First-principles data

Calculations on a surface F atom (bonded to Al, and to Si of the adsorbate; 0.1 Å below the adsorbate-free surface's top heavy atom) beside intact adsorbed SiCl4 on (0001) surface of AlN with three fluorine atoms for every four outermost aluminum atoms (θ = 1.00 nm⁻²) with r2SCAN on r2SCAN+rVV10 geometries (remark: the slab has an unscreened polarization field; at best metastable, as a reacted form is lower; a bond of the surface opens) yield a net Bader charge of the fluorine atom in the ground state of -0.89 e and a q_Bader(F) with the core hole (hole charge included) of -0.11 e.
Calculations on the La_Hf–F_i complex in monoclinic hafnium oxide [P21/c] (charge -2, atom: F with 3 Hf at 2.21 to 2.83 Å, 7 O at 2.35 to 2.72 Å and 1 La at 2.47 Å, part of the defect) with DFT (r2SCAN) yield a net Bader charge on F in the ground state of -0.80 e.
With r2SCAN on r2SCAN+rVV10 geometries, we obtain for an F atom (in C2F3O2; bonded to C; one of 3 alike) of the adsorbed product of the step OH* + CF3COOH → O2CCF3* + H2O on hydroxyl-terminated bixbyite In2O3(111) with 3.4 bridging OH groups per square nanometer (θ = 0.56 nm⁻²) (remark: the product may have lower forms) a net Bader charge of the fluorine atom in the ground state of -0.67 e, a q_Bader(F) with the core hole (hole charge included) of 0.07 e, an adsorbate's uptake of Bader electrons in response to core ionisation (overstates the charge transfer) of 0.11 and a spread of initial-state F 1s binding-energy shifts over like sites (maximum minus minimum) of 0.10 eV.
Calculations on an F atom (bonded to Si of the surface; F-surface Si 1.64 Å) of reacted XeF2 (split into Xe (with no bond to the surface) and 2 × F (on Si)) on Si(111), with one Cl on each top Si atom (coverage 0.87 per nm²) with r2SCAN on r2SCAN+rVV10 geometries (remark: other products may be lower) yield a net Bader charge of the fluorine atom in the ground state of -0.90 e, a q_Bader(F) with the core hole (hole charge included) of -0.11 e and an adsorbate's uptake of Bader electrons in response to core ionisation (overstates the charge transfer) of 0.17.
With r2SCAN on r2SCAN+rVV10 geometries, we obtain for an F atom (bonded to 3 Zn of the surface) of reacted MoF6 (split into F5MoO (with O from the slab, on Zn) and F (on Zn)) on pristine wurtzite ZnO(10-10) (θ = 0.75 nm⁻²) (remark: other products may be lower) a net Bader charge of the fluorine atom in the ground state of -0.78 e, a q_Bader(F) with the core hole (hole charge included) of -0.05 e and an adsorbate's uptake of Bader electrons in response to core ionisation (overstates the charge transfer) of 0.29.